1. tetragonal (P42/nmc) HfO2 with uncompensated O vacancies on 3.12% of the O sites, pseudomorphic to the polar phase's (001) plane biaxially strained by -2%, adopting its own minimum-energy orientation, Hf32O62 cell: DFT-PBEsol (remark: not checked against measurements) tr(ε_∞)/3 5.59